| Formula | Space group | Case | Theory | Remark | Volume per atom [Å³ per atom] |
|---|---|---|---|---|---|
| hcp Kr | P63/mmc | at 1.5 GPa | r2SCAN+D3(BJ) | - | 37 |
| magnesium cobalt oxide (Mg2CoO3) | Immm | - | r2SCAN meta-GGA | not the ground state | 9 |